Calculated properties

Task: estimate the LC-ωPBE-D3(BJ)/SMD//B3LYP-D4 with no outer waters result for the aqueous-phase reaction [Hf(OH)2(H2O)6]²⁺ + C6H8O7 → [Hf(C6H6O7)(H2O)5]²⁺ + 3 H2O (ligand, in any protonation state: citrate) (remark: not checked against measurements, and ωB97M-V/SMD's mean absolute error on binding constants is 8.1 log units).
Answer: log10 of the equilibrium constant at 25 °C 13.3

Task: estimate the RPBE on rescaled rev-vdW-DF2 geometries result for I in place of one Pd atom in the top plane of the Pd(111) surface (I relaxes off the site) (remark: the same calculation in rev-vdW-DF2 missed its lab check on pure metals).
Answer: substitution energy (I taken from gaseous HI minus ½ H2, Pd returned to solid Pd) -0.77 eV and segregation energy (from the like site 4.5 Å deep, negative if this site is favored) -1.60 eV

Task: estimate the rev-vdW-DF2 result for the NiSi2(111) surface reaction SiI2N(C(CH3)(NCH(CH3)2))(CH(CH3)2) → iPr-amd + SiI2 (Si termination, all species adsorbed) (iPr-amd: N,N'-diisopropylacetamidinate) (remark: a reactant or product has no intact minimum; further bonds break past the saddle).
Answer: N-Si distance in the transition state (breaking bond) 2.54 Å, magnitude of the transition state's imaginary frequency (rigid slab) 75 cm-1, net Bader charge on the adsorbate in the transition state -0.73 e and zero-point correction to the forward barrier -0.05 eV

Task: estimate the harmonic transition-state theory on RPBE//rev-vdW-DF2 result for the reaction of Ti(N(CH3)2)2Cl2* with Al(CH3)2* to form Ti(N(CH3)2)2Cl* and Al(CH3)2Cl* on Al-terminated Al3Ti(110) (remark: an adsorbate has partly split; further bonds break past the saddle).
Answer: log10 of the backward rate constant in s⁻¹ (300 °C, per site at unit coverages) 4.4

Q: What does PBEsol give for Mg-Zr co-doped wurtzite AlN with 8.33% Mg and 8.33% Zr on the cation sites ((0001) film at 0% biaxial strain, one quasi-random Al40Mg4Zr4N48 cell) (remark: the same calculation in r2SCAN+rVV10 missed its lab check)?
A: The optical permittivity perpendicular to c is 4.98 and the optical permittivity along c is 5.28.

Task: estimate the HSE06 result for hydrogen interstitial (H_i) in low-density amorphous InGaZnO4, density 5.53 g/cc (mean over 5 sites with 1 In + 1 Zn around the site) (remark: a learned potential made the glass; not checked against measurements; in r2SCAN it would probably ionise first at some sites).
Answer: lowest single-hop barrier (charge -1, H moves among the metals) 0.79 eV

Q: What does ωB97M-V//ωB97X-D3(BJ) give for gaseous SnH2(SiH3) (name: dihydrido(silyl)tin)?
A: The Sn 5p share of the orbital emptied by vertical ionization is 74 %, the Sn 5s share of the orbital emptied by vertical ionization is 9 %, the H 1s share of the orbital emptied by vertical ionization is 8 %, the Si 3p share of the orbital emptied by vertical ionization is 5 % and the root-mean-square radius of the orbital emptied by vertical ionization is 1.9 Å.

Q: What does optB88-vdW//rev-vdW-DF2 give for the (20-21) surface of VSi2 (vanadium disilicide) (P6222) (outer planes as cut: VSi2/V/Si2/Si at depths of 0.0/0.6/0.7/1.2 Å) (remark: not checked against measurements)?
A: The surface energy is 2.29 J/m².